Relaxed structures from a DFT study of S substituting for Cu at the coincidence interface of Al-terminated θ-CuAl2(001) with N-terminated WC-type TaN(0001)

They can include metastable forms and reference structures, such as a clean host or a free molecule. Learned potentials proposed many of the starting structures, and made any amorphous part.

A periodic cell (Al70Cu34N60STa45), relaxed in r2SCAN with the first 48 atoms held:
210
Lattice="6.0007 6.0007 0 -12.0015 6.0007 0 1.5852 -1.3009 23.6396" pbc="T T T"
Al -7.888 7.92 0.048
Al -6.101 5.564 0.121
Cu -2.649 1.955 0.207
Cu -4.348 3.861 0.344
Cu -5.014 10.534 0.313
Cu 1.982 3.506 0.373
Ta 2.414 3.296 19.545
Ta -8.792 6.501 19.523
Ta 0.441 1.294 19.583
Ta -2.379 2.1 19.61
Ta -5.167 2.895 19.628
Ta -8.007 3.704 19.608
Ta -0.363 4.107 19.622
Ta 4.445 5.267 19.611
Ta -6.003 5.741 19.588
Ta 1.62 6.073 19.624
Ta -3.972 7.672 19.572
Ta -6.811 8.509 19.629
Ta -4.737 10.483 19.587
Ta -3.17 4.881 19.679
Ta -1.151 6.881 19.659
N 3.539 2.09 20.931
N -4.884 4.519 20.934
N -5.588 7.357 20.91
N 1.65 0.088 20.95
N -1.157 0.886 21.026
N -3.944 1.644 20.988
N 0.851 2.896 20.973
N -1.916 3.66 20.967
N 5.71 4.121 21.015
N 2.834 4.846 21.013
N -7.643 5.353 20.952
N 0.045 5.705 20.963
N -2.757 6.54 20.968
N -3.585 9.213 20.992
N -0.752 8.518 21.182
Al 0.135 -0.305 21.998
Al -0.708 2.571 22.012
Al -6.489 4.3 21.966
Al 3.184 6.413 22.008
Al -2.411 8.03 22.04
Al -5.239 8.851 21.987
Al 2.431 3.262 22.124
Cu -4.394 6.072 22.137
Al -8.789 6.513 22.086
Al 0.871 7.958 22.419
Cu -2.256 4.601 22.759
Al 0.235 5.35 22.809
Cu -0.271 2.602 0.236
Cu 0.583 7.698 0.61
Cu 4.331 4.409 0.696
Cu -1.968 4.692 0.663
Cu -8.521 5.177 0.703
Cu -5.383 7.991 0.726
Al -10.37 6.83 1.023
Al 2.29 5.924 1.406
Al -3.262 8.941 1.649
Al -3.914 6.045 1.709
Al -1.077 0.725 1.793
Al 0.146 4.281 2.125
Al -1.298 6.955 2.051
Al -5.956 3.797 2.226
Al -3.092 2.746 2.322
Al -7.167 6.748 2.295
Al -8.893 8.761 2.411
Al -5.981 9.893 2.416
Cu 0.816 1.939 3.037
Cu -8.102 4.627 3.12
Cu -2.131 4.859 3.13
Cu 3.915 4.872 3.226
Cu 0.85 7.595 3.151
Cu -5.083 7.723 3.161
Al -9.224 6.72 4.242
Al -1.16 2.765 4.343
Al -4.248 3.819 4.444
Al 5.936 5.797 4.394
Al -3.102 6.832 4.385
Al 2.906 6.796 4.425
Al -4.147 9.802 4.387
Al -6.096 5.685 4.476
Al -0.118 5.728 4.545
Al -1.184 8.681 4.468
Al 1.806 3.895 4.571
Al -7.276 8.677 4.555
Cu -8.196 4.795 5.527
Cu -2.187 4.79 5.546
Cu -5.141 7.808 5.536
Cu 0.868 1.787 5.573
Cu 3.891 4.8 5.712
Cu 0.855 7.761 5.669
Al -3.018 2.719 6.548
Al -4.262 5.705 6.642
Al -1.083 0.805 6.728
Al -10.197 5.831 6.697
Al -0.116 3.715 6.777
Al -6.218 3.843 6.766
Al -7.212 6.849 6.758
Al -1.189 6.806 6.809
Al -3.143 8.773 6.784
Al -6.146 9.755 6.79
Al 2.836 2.783 6.897
Al 1.846 5.672 6.861
Cu -2.074 4.699 7.949
Cu -8.291 4.803 7.966
Cu -5.114 7.692 7.98
Al 1.023 7.95 8.236
Al 4.107 5.052 8.714
Al 0.543 1.567 8.884
Al -2.253 1.908 8.944
Al -3.069 6.749 8.892
Al -6.071 5.588 9.018
Al -8.803 6.896 9.026
Al -5.058 10.758 8.957
Cu -6.984 8.719 9.164
Cu -0.928 9.143 9.174
Cu 2.386 3.287 9.303
Cu -0.117 3.989 9.271
Cu 1.858 5.957 9.341
Cu -0.692 6.553 9.309
Cu -3.441 9.061 9.365
S -3.415 4.517 9.793
Al 4.01 3.677 11.229
Al -9.169 4.881 11.178
Al -1.557 5.177 11.234
Al 5.992 5.763 11.22
Al -7.156 6.911 11.202
Al -2.24 8.005 11.204
Al -5.182 8.911 11.187
Al 2.018 1.722 11.279
Al -0.818 2.561 11.264
Al -6.318 4.09 11.32
Al 1.239 4.489 11.265
Al -4.396 6.016 11.329
Al 3.165 6.555 11.307
Al 0.511 7.23 11.289
N -1.176 0.899 12.306
N -7.59 5.286 12.287
N -10.372 6.087 12.3
N -2.761 6.473 12.303
N -5.558 7.312 12.278
N -8.358 8.082 12.334
N -0.746 8.459 12.345
N -3.566 9.292 12.348
N -6.368 10.105 12.29
N 0.84 2.878 12.362
N -1.889 3.696 12.427
N -4.845 4.544 12.428
N 2.856 4.873 12.354
N 0.046 5.667 12.396
N 2.012 7.636 12.409
Ta 0.425 1.29 13.804
Ta -2.385 2.109 13.781
Ta -5.154 2.89 13.785
Ta 2.44 3.285 13.812
Ta -0.357 4.086 13.837
Ta -3.171 4.87 13.775
Ta 4.433 5.295 13.801
Ta -5.985 5.702 13.808
Ta 1.636 6.08 13.835
Ta -8.773 6.486 13.784
Ta -1.168 6.878 13.817
Ta -3.965 7.696 13.788
Ta -6.766 8.498 13.787
Ta -1.975 9.684 13.795
Ta -4.769 10.492 13.781
N 1.626 0.088 15.223
N -1.178 0.896 15.238
N -3.975 1.696 15.247
N 3.634 2.09 15.224
N 0.831 2.885 15.247
N -1.976 3.694 15.247
N 5.631 4.094 15.227
N -4.776 4.495 15.236
N 2.838 4.892 15.247
N -7.581 5.287 15.232
N -2.775 6.486 15.24
N -5.57 7.302 15.232
N -0.77 8.491 15.243
N -3.572 9.292 15.227
N 0.024 5.699 15.269
Ta 0.425 1.288 16.689
Ta -2.373 2.092 16.705
Ta -5.173 2.892 16.711
Ta 2.431 3.292 16.688
Ta -7.966 3.684 16.696
Ta -0.374 4.093 16.716
Ta -3.173 4.89 16.716
Ta 4.434 5.293 16.699
Ta -5.97 5.691 16.695
Ta 1.63 6.095 16.717
Ta -8.772 6.487 16.671
Ta -1.17 6.891 16.72
Ta -3.968 7.684 16.691
Ta -6.768 8.493 16.691
Ta -4.77 10.487 16.686
N 1.616 0.093 18.101
N -1.175 0.891 18.124
N -3.978 1.7 18.146
N 3.625 2.099 18.098
N 0.822 2.889 18.113
N 5.63 4.093 18.127
N 2.837 4.898 18.125
N -7.579 5.293 18.11
N -5.588 7.307 18.111
N -0.772 8.498 18.148
N -3.57 9.289 18.115
N -1.982 3.697 18.152
N -4.777 4.497 18.15
N 0.024 5.7 18.15
N -2.765 6.477 18.151

A periodic cell (Al70Cu34N60STa45), relaxed in r2SCAN with the first 48 atoms held:
210
Lattice="6.0007 6.0007 0 -12.0015 6.0007 0 1.5852 -1.3009 23.6396" pbc="T T T"
Al -7.888 7.92 0.048
Al -6.101 5.564 0.121
Cu -2.649 1.955 0.207
Cu -4.348 3.861 0.344
Cu -5.014 10.534 0.313
Cu 1.982 3.506 0.373
Ta 2.414 3.296 19.545
Ta -8.792 6.501 19.523
Ta 0.441 1.294 19.583
Ta -2.379 2.1 19.61
Ta -5.167 2.895 19.628
Ta -8.007 3.704 19.608
Ta -0.363 4.107 19.622
Ta 4.445 5.267 19.611
Ta -6.003 5.741 19.588
Ta 1.62 6.073 19.624
Ta -3.972 7.672 19.572
Ta -6.811 8.509 19.629
Ta -4.737 10.483 19.587
Ta -3.17 4.881 19.679
Ta -1.151 6.881 19.659
N 3.539 2.09 20.931
N -4.884 4.519 20.934
N -5.588 7.357 20.91
N 1.65 0.088 20.95
N -1.157 0.886 21.026
N -3.944 1.644 20.988
N 0.851 2.896 20.973
N -1.916 3.66 20.967
N 5.71 4.121 21.015
N 2.834 4.846 21.013
N -7.643 5.353 20.952
N 0.045 5.705 20.963
N -2.757 6.54 20.968
N -3.585 9.213 20.992
N -0.752 8.518 21.182
Al 0.135 -0.305 21.998
Al -0.708 2.571 22.012
Al -6.489 4.3 21.966
Al 3.184 6.413 22.008
Al -2.411 8.03 22.04
Al -5.239 8.851 21.987
Al 2.431 3.262 22.124
Cu -4.394 6.072 22.137
Al -8.789 6.513 22.086
Al 0.871 7.958 22.419
Cu -2.256 4.601 22.759
Al 0.235 5.35 22.809
Cu -0.271 2.603 0.233
Cu 0.574 7.697 0.596
Cu 4.339 4.39 0.695
Cu -1.967 4.683 0.67
Cu -8.52 5.151 0.692
Cu -5.386 7.971 0.739
Al -10.349 6.827 1.019
Al 2.297 5.923 1.393
Al -3.266 8.916 1.645
Al -3.913 6.025 1.721
Al -1.052 0.691 1.752
Al -1.293 6.937 2.05
Al 0.162 4.265 2.135
Al -5.971 3.782 2.219
Al -3.079 2.734 2.323
Al -7.177 6.733 2.297
Al -8.899 8.747 2.413
Al -5.976 9.855 2.417
Cu 0.81 1.913 3.04
Cu -8.13 4.613 3.101
Cu -2.113 4.845 3.13
Cu 0.856 7.581 3.131
Cu 3.923 4.86 3.2
Cu -5.09 7.683 3.192
Al -9.231 6.707 4.247
Al -1.166 2.726 4.369
Al -4.259 3.793 4.432
Al 5.935 5.765 4.397
Al -3.106 6.795 4.413
Al 2.893 6.767 4.408
Al -1.202 8.664 4.435
Al -4.154 9.762 4.399
Al -6.106 5.652 4.477
Al -7.258 8.641 4.546
Al 1.785 3.85 4.567
Al -0.104 5.718 4.558
Cu -8.216 4.774 5.519
Cu -2.183 4.75 5.525
Cu 0.848 1.75 5.587
Cu -5.142 7.744 5.575
Cu 3.884 4.752 5.667
Cu 0.84 7.743 5.668
Al -3.037 2.689 6.537
Al -1.116 0.746 6.734
Al -6.243 3.826 6.696
Al -4.231 5.628 6.73
Al -10.175 5.8 6.698
Al -0.119 3.709 6.801
Al 1.892 5.616 6.832
Al -7.222 6.8 6.772
Al -1.287 6.763 6.78
Al -3.204 8.793 6.808
Al -6.179 9.745 6.803
Al 2.822 2.747 6.885
Cu -2.159 4.628 7.96
Cu -8.227 4.774 8.033
Cu -5.155 7.701 7.975
Al 0.919 7.755 8.175
Cu -1.391 8.551 8.625
Al 0.566 1.53 8.84
Al 4.129 5.119 8.845
Al -5.078 10.784 8.946
Al -2.21 2.074 8.961
Al -5.959 5.518 9.01
Al -8.787 6.909 9.024
Al -3.244 6.593 9.06
Cu -6.981 8.726 9.179
Cu 2.365 3.293 9.293
Cu -0.268 3.848 9.314
Cu 1.769 5.806 9.302
Cu -0.804 6.307 9.294
Cu -3.553 9.056 9.405
S -4.617 3.291 9.808
Al 3.997 3.682 11.236
Al -9.179 4.894 11.174
Al 5.964 5.752 11.222
Al -7.167 6.889 11.194
Al 0.558 7.29 11.205
Al -2.295 8.008 11.214
Al -5.194 8.909 11.215
Al 2.019 1.715 11.274
Al -0.838 2.552 11.304
Al -6.281 4.116 11.308
Al 1.222 4.479 11.268
Al -1.533 5.211 11.294
Al -4.373 6.035 11.34
Al 3.165 6.532 11.265
N -1.183 0.899 12.312
N -7.592 5.283 12.289
N -10.379 6.085 12.297
N -2.742 6.486 12.35
N -5.567 7.309 12.282
N -8.364 8.081 12.336
N -0.74 8.486 12.255
N -6.37 10.103 12.296
N 0.836 2.875 12.364
N -1.917 3.711 12.409
N -4.827 4.569 12.446
N 2.847 4.873 12.354
N 0.051 5.682 12.382
N 2.025 7.615 12.418
N -3.568 9.294 12.362
Ta 0.422 1.291 13.804
Ta -2.392 2.108 13.78
Ta -5.149 2.895 13.771
Ta 2.435 3.286 13.813
Ta -7.974 3.692 13.789
Ta -0.362 4.091 13.834
Ta -3.171 4.88 13.79
Ta 4.429 5.295 13.802
Ta -5.985 5.708 13.813
Ta 1.634 6.08 13.83
Ta -8.777 6.489 13.786
Ta -1.157 6.893 13.809
Ta -3.963 7.7 13.8
Ta -6.77 8.496 13.788
Ta -4.771 10.494 13.785
N 1.623 0.09 15.225
N -1.18 0.897 15.237
N -3.975 1.697 15.242
N 3.632 2.092 15.225
N 0.827 2.888 15.246
N -1.978 3.698 15.248
N 5.63 4.095 15.228
N -4.775 4.499 15.238
N 2.836 4.892 15.248
N -7.582 5.289 15.232
N -2.769 6.493 15.244
N -5.571 7.306 15.236
N -0.767 8.499 15.236
N -3.571 9.296 15.23
N 0.022 5.702 15.265
Ta 0.423 1.29 16.689
Ta -2.374 2.095 16.704
Ta -5.172 2.895 16.708
Ta 2.429 3.293 16.688
Ta -7.965 3.686 16.695
Ta -0.375 4.095 16.715
Ta -3.172 4.892 16.718
Ta 4.432 5.294 16.699
Ta -5.97 5.693 16.697
Ta 1.629 6.096 16.715
Ta -8.773 6.488 16.672
Ta -1.169 6.895 16.718
Ta -3.967 7.687 16.695
Ta -6.769 8.495 16.692
Ta -4.771 10.489 16.687
N 1.616 0.094 18.101
N -1.176 0.892 18.124
N -3.978 1.701 18.145
N 3.624 2.1 18.097
N 0.82 2.891 18.113
N 5.629 4.094 18.128
N 2.836 4.899 18.125
N -7.58 5.294 18.111
N 0.024 5.702 18.149
N -5.589 7.309 18.112
N -0.771 8.5 18.146
N -3.57 9.291 18.115
N -1.982 3.698 18.152
N -4.777 4.497 18.15
N -2.764 6.479 18.151

A slab (Al70Cu34N60STa45), relaxed in r2SCAN with the first 48 atoms held:
210
Lattice="6.0007 6.0007 0 -12.0015 6.0007 0 0 0 35.67" pbc="T T F"
Ta 0.441 1.294 13.439
Ta 2.414 3.296 13.401
Ta -6.003 5.741 13.444
Ta -8.792 6.501 13.379
Ta -3.972 7.672 13.428
Ta -4.737 10.483 13.443
Ta -2.379 2.1 13.466
Ta -5.167 2.895 13.484
Ta -0.363 4.107 13.478
Ta -3.17 4.881 13.535
Ta 4.445 5.267 13.467
Ta 1.62 6.073 13.479
Ta -1.151 6.881 13.515
Ta -6.811 8.509 13.485
Ta -2.006 9.705 13.464
N 0.851 2.896 14.829
N -1.916 3.66 14.823
N -4.884 4.519 14.79
N -7.643 5.353 14.808
N 0.045 5.705 14.819
N -10.351 6.089 14.806
N -2.757 6.54 14.824
N -5.588 7.357 14.766
N 2.057 7.645 14.844
N -8.462 8.091 14.787
N -3.585 9.213 14.848
N -1.157 0.886 14.882
N 2.834 4.846 14.869
N -6.291 10.122 14.871
N -0.752 8.518 15.038
Al -6.489 4.3 15.822
Al -5.239 8.851 15.843
Al -0.708 2.571 15.868
Al 3.184 6.413 15.864
Al -8.789 6.513 15.942
Al -2.411 8.03 15.896
Al -5.866 11.696 15.854
Al 2.431 3.262 15.98
Cu -4.394 6.072 15.993
Al 0.871 7.958 16.275
Cu -2.256 4.601 16.615
Al 0.235 5.35 16.665
Al -6.303 6.619 17.544
Al -4.516 4.263 17.617
Cu -1.063 0.654 17.703
Cu -2.762 2.56 17.84
Cu -3.429 9.233 17.809
Cu -8.434 8.206 17.868
N -1.25 0.968 6.515
N 0.751 2.969 6.51
N -2.046 3.766 6.535
N -4.841 4.563 6.535
N 2.753 4.971 6.513
N -7.643 5.362 6.508
N -0.045 5.766 6.534
N -10.449 6.167 6.499
N -2.842 6.562 6.536
N -5.645 7.365 6.513
N 1.956 7.767 6.533
N -8.447 8.169 6.498
N -0.841 8.562 6.533
N -3.644 9.365 6.512
N -6.45 10.17 6.506
Ta 0.403 1.316 7.564
Ta -2.394 2.114 7.592
Ta -5.192 2.912 7.6
Ta 2.405 3.318 7.561
Ta -0.393 4.114 7.589
Ta -3.191 4.912 7.605
Ta 4.405 5.317 7.573
Ta -5.994 5.714 7.578
Ta 1.607 6.115 7.591
Ta -8.796 6.516 7.553
Ta -1.191 6.912 7.603
Ta -3.994 7.715 7.579
Ta -6.795 8.516 7.566
Ta -1.992 9.714 7.578
Ta -4.796 10.515 7.564
N -1.177 0.893 9.141
N 0.822 2.896 9.135
N 2.827 4.899 9.139
N -7.568 5.285 9.136
N -10.377 6.09 9.124
N -5.571 7.291 9.14
N -8.372 8.095 9.124
N -3.567 9.287 9.14
N -6.373 10.092 9.134
N -1.975 3.694 9.162
N -4.768 4.488 9.164
N 0.027 5.695 9.161
N -2.766 6.486 9.165
N 2.026 7.694 9.161
N -0.768 8.487 9.162
Ta 0.423 1.292 10.541
Ta 2.426 3.294 10.534
Ta -8.775 6.49 10.525
Ta -6.774 8.494 10.546
Ta -4.773 10.489 10.542
Ta -2.374 2.093 10.57
Ta -5.172 2.892 10.581
Ta -0.375 4.093 10.568
Ta -3.172 4.889 10.589
Ta 4.429 5.293 10.554
Ta -5.972 5.692 10.555
Ta 1.628 6.094 10.569
Ta -1.17 6.891 10.585
Ta -3.97 7.686 10.554
Ta -1.968 9.688 10.557
N -1.175 0.89 11.993
N 0.82 2.891 11.977
N -1.98 3.698 12.025
N -4.779 4.498 12.027
N 2.835 4.899 11.992
N -7.58 5.293 11.98
N 0.025 5.701 12.018
N -10.387 6.095 11.968
N -2.763 6.479 12.026
N -5.59 7.309 11.982
N 2.022 7.699 12.018
N -8.379 8.103 11.964
N -0.774 8.499 12.023
N -3.571 9.29 11.986
N -6.373 10.095 11.997
Cu -10.688 7.28 17.706
Cu 2.169 6.39 18.088
Cu -0.366 3.363 18.179
Cu -6.952 3.897 18.187
Cu -3.781 6.675 18.218
Cu -6.077 9.119 18.197
Al -8.813 5.535 18.528
Al 3.87 4.601 18.927
Al -1.667 7.634 19.146
Al -2.302 4.73 19.195
Al -5.509 11.45 19.38
Al 0.307 5.617 19.526
Al -4.338 2.49 19.731
Al 1.748 2.884 19.651
Al -1.497 1.466 19.817
Al -5.579 5.456 19.798
Al -7.334 7.447 19.914
Al -4.382 8.558 19.904
Cu -6.498 3.323 20.579
Cu 2.45 6.266 20.598
Cu -9.579 6.574 20.628
Cu -0.517 3.543 20.659
Cu -3.473 6.376 20.662
Cu -6.478 9.532 20.74
Al -7.605 5.413 21.817
Al 4.493 5.47 21.847
Al 0.426 1.427 21.885
Al -1.492 5.483 21.902
Al 0.421 7.35 21.907
Al -2.542 8.459 21.853
Al -4.441 10.434 21.936
Al -2.637 2.49 21.97
Al -4.474 4.329 21.953
Al 1.494 4.404 22.015
Al -5.623 7.357 22.024
Al -8.595 8.52 22.092
Cu -6.561 3.43 22.993
Cu -0.558 3.457 23.085
Cu -3.535 6.396 23.059
Cu 2.42 6.413 23.129
Cu -9.562 6.42 23.216
Cu -6.496 9.456 23.252
Al -1.556 7.392 24.15
Al -5.722 11.625 24.096
Al -1.645 1.514 24.174
Al -8.57 4.356 24.221
Al 3.427 4.431 24.22
Al -5.59 5.443 24.207
Al -4.438 8.425 24.245
Al -4.574 2.406 24.302
Al 1.489 2.48 24.305
Al -2.584 4.344 24.298
Al 0.363 5.456 24.302
Al -7.512 7.366 24.34
Cu -6.605 3.383 25.44
Cu -3.527 6.359 25.521
Cu -0.474 3.405 25.557
Al -6.429 9.683 25.92
Al -9.822 6.176 25.976
Al 2.473 6.376 25.969
Cu -0.103 7.114 26.093
Cu -5.627 7.327 26.224
Al -0.533 0.856 26.411
Cu -2.657 2.609 26.383
Al -2.784 8.619 26.394
Al -4.588 4.265 26.496
Al -7.266 5.415 26.509
Cu 3.192 4.161 26.66
Cu 1.463 2.432 26.828
Al -1.791 5.236 26.839
Cu -8.046 7.776 26.763
Cu 0.685 5.071 27.079
Al -4.414 10.312 28.039
Al -3.959 6.513 28.116
Al -0.512 3.241 28.174
Al 1.023 7.717 28.181
Al -7.046 10.879 28.383
Al -6.203 8.165 28.519
Al -2.236 1.313 28.641
Al -3.195 3.851 28.747
Al -11.123 6.864 28.71
Al -8.415 6.09 28.835
Al -6.02 4.822 28.873
Al 2.241 5.164 28.916
Al -8.934 8.722 28.904
Al -2.705 8.617 29.038
S -0.509 8.711 29.75

A slab (Al70Cu35N60Ta45), relaxed in r2SCAN with the first 48 atoms held:
210
Lattice="6.0007 6.0007 0 -12.0015 6.0007 0 0 0 35.67" pbc="T T F"
Ta 0.441 1.294 13.439
Ta 2.414 3.296 13.401
Ta -6.003 5.741 13.444
Ta -8.792 6.501 13.379
Ta -3.972 7.672 13.428
Ta -4.737 10.483 13.443
Ta -2.379 2.1 13.466
Ta -5.167 2.895 13.484
Ta -0.363 4.107 13.478
Ta -3.17 4.881 13.535
Ta 4.445 5.267 13.467
Ta 1.62 6.073 13.479
Ta -1.151 6.881 13.515
Ta -6.811 8.509 13.485
Ta -2.006 9.705 13.464
N 0.851 2.896 14.829
N -1.916 3.66 14.823
N -4.884 4.519 14.79
N -7.643 5.353 14.808
N 0.045 5.705 14.819
N -10.351 6.089 14.806
N -2.757 6.54 14.824
N -5.588 7.357 14.766
N 2.057 7.645 14.844
N -8.462 8.091 14.787
N -3.585 9.213 14.848
N -1.157 0.886 14.882
N 2.834 4.846 14.869
N -6.291 10.122 14.871
N -0.752 8.518 15.038
Al -6.489 4.3 15.822
Al -5.239 8.851 15.843
Al -0.708 2.571 15.868
Al 3.184 6.413 15.864
Al -8.789 6.513 15.942
Al -2.411 8.03 15.896
Al -5.866 11.696 15.854
Al 2.431 3.262 15.98
Cu -4.394 6.072 15.993
Al 0.871 7.958 16.275
Cu -2.256 4.601 16.615
Al 0.235 5.35 16.665
Al -6.303 6.619 17.544
Al -4.516 4.263 17.617
Cu -1.063 0.654 17.703
Cu -2.762 2.56 17.84
Cu -3.429 9.233 17.809
Cu -8.434 8.206 17.868
N -1.25 0.968 6.515
N 0.751 2.969 6.51
N -2.046 3.766 6.535
N -4.841 4.563 6.535
N 2.753 4.971 6.513
N -7.643 5.362 6.508
N -0.045 5.766 6.534
N -10.449 6.167 6.499
N -2.842 6.562 6.536
N -5.645 7.365 6.512
N 1.956 7.767 6.533
N -8.447 8.169 6.498
N -0.841 8.562 6.533
N -3.644 9.365 6.512
N -6.45 10.17 6.506
Ta 0.403 1.315 7.564
Ta -2.394 2.114 7.592
Ta -5.192 2.912 7.6
Ta 2.405 3.318 7.561
Ta -0.393 4.114 7.589
Ta -3.191 4.912 7.605
Ta 4.405 5.317 7.573
Ta -5.994 5.714 7.578
Ta 1.607 6.115 7.591
Ta -8.796 6.516 7.553
Ta -1.191 6.912 7.602
Ta -3.994 7.715 7.578
Ta -6.795 8.516 7.566
Ta -1.992 9.714 7.578
Ta -4.796 10.515 7.564
N -1.177 0.893 9.141
N 0.822 2.896 9.135
N 2.827 4.899 9.139
N -7.568 5.285 9.136
N -10.377 6.09 9.124
N -5.571 7.291 9.14
N -8.372 8.095 9.124
N -3.567 9.287 9.14
N -6.373 10.092 9.134
N -1.975 3.694 9.162
N -4.768 4.488 9.163
N 0.027 5.695 9.161
N -2.766 6.486 9.165
N 2.027 7.694 9.161
N -0.768 8.487 9.162
Ta 0.423 1.292 10.541
Ta 2.426 3.294 10.534
Ta -8.775 6.49 10.524
Ta -6.774 8.494 10.546
Ta -4.773 10.489 10.542
Ta -2.374 2.093 10.57
Ta -5.172 2.892 10.581
Ta -0.375 4.093 10.568
Ta -3.172 4.889 10.588
Ta 4.429 5.293 10.554
Ta -5.972 5.692 10.555
Ta 1.628 6.094 10.569
Ta -1.17 6.891 10.585
Ta -3.97 7.686 10.554
Ta -1.968 9.687 10.557
N -1.175 0.89 11.993
N 0.82 2.891 11.977
N -1.98 3.698 12.025
N -4.779 4.498 12.026
N 2.835 4.899 11.992
N -7.58 5.293 11.98
N 0.025 5.701 12.018
N -10.387 6.095 11.968
N -2.763 6.479 12.026
N -5.59 7.309 11.982
N 2.022 7.699 12.018
N -8.379 8.103 11.964
N -0.774 8.499 12.023
N -3.571 9.29 11.986
N -6.373 10.095 11.997
Cu -10.687 7.291 17.724
Cu 2.16 6.396 18.085
Cu -0.379 3.381 18.172
Cu -6.942 3.869 18.209
Cu -3.794 6.679 18.241
Cu -6.065 9.09 18.195
Al -8.793 5.528 18.519
Al 3.874 4.61 18.901
Al -2.328 4.733 19.213
Al -1.682 7.635 19.185
Al -5.489 11.412 19.31
Al 0.295 5.632 19.526
Al 1.735 2.932 19.632
Al -4.389 2.521 19.722
Al -1.489 1.471 19.812
Al -5.576 5.43 19.808
Al -7.324 7.44 19.9
Al -4.362 8.58 19.925
Cu -0.533 3.562 20.647
Cu 2.432 6.321 20.6
Cu -9.594 6.595 20.582
Cu -6.529 3.33 20.654
Cu -3.492 6.388 20.705
Cu -6.49 9.54 20.709
Al -7.624 5.415 21.789
Al 4.495 5.497 21.81
Al 0.419 1.453 21.871
Al -2.652 2.547 21.928
Al -1.503 5.512 21.915
Al 0.403 7.371 21.943
Al -2.549 8.465 21.919
Al -4.467 10.463 21.912
Al -4.496 4.364 22.008
Al 1.471 4.431 21.985
Al -5.651 7.343 22.005
Al -8.623 8.526 22.033
Cu -6.576 3.443 23.089
Cu -0.566 3.498 23.074
Cu -3.53 6.44 23.114
Cu 2.412 6.454 23.127
Cu -9.585 6.442 23.165
Cu -6.531 9.465 23.208
Al -1.607 1.558 24.088
Al 3.388 4.374 24.093
Al -5.739 11.628 24.091
Al -8.59 4.423 24.195
Al -5.634 5.513 24.22
Al -4.522 8.452 24.176
Al -4.549 2.506 24.282
Al 1.435 2.469 24.291
Al -2.559 4.444 24.332
Al 0.339 5.489 24.26
Al -7.582 7.395 24.337
Al -1.545 7.427 24.323
Cu -6.627 3.355 25.54
Cu -0.518 3.469 25.628
Cu -3.493 6.536 25.587
Al 2.549 6.302 25.762
Al -6.467 9.695 25.931
Al -9.97 5.939 26.12
Cu -2.818 2.641 26.2
Cu -5.72 7.301 26.298
Al -0.64 0.952 26.363
Al -3.323 9.087 26.382
Cu 3.016 4.061 26.484
Al -4.64 4.545 26.491
Al -7.373 5.403 26.614
Cu 1.414 2.238 26.727
Cu 0.345 5.537 26.799
Cu -8.175 7.724 26.752
Al -2.037 4.983 27.103
Cu -1.502 7.489 27.087
Al 1.041 7.822 27.341
Cu -6.333 3.601 28.066
Al -3.777 6.845 28.131
Al 4.667 5.035 28.229
Al 0.004 3.531 28.282
Al -4.722 10.316 28.386
Al -2.258 1.72 28.57
Al 2.058 5.456 28.568
Al -6.531 8.293 28.576
Al 0.608 0.934 28.752
Al 2.757 2.894 28.799
Al -3.867 3.907 28.947
Al -8.698 6.233 28.919
Al -2.486 9.114 28.968
Al -6.01 5.736 29.093
